Computed values

With r2SCAN, we obtain for Ca3Cu6Zn2 in Im-3m (remark: metallic, and in good metals electrons carry most of the heat) a K/G of 2.35, a longitudinal sound velocity of 4.37 km/s, a transverse acoustic velocity of 2.28 km/s, a mean sound velocity v_m of 2.55 km/s, a Debye temperature of 293 K and a theoretical minimum κ_L of 0.74 W/m·K.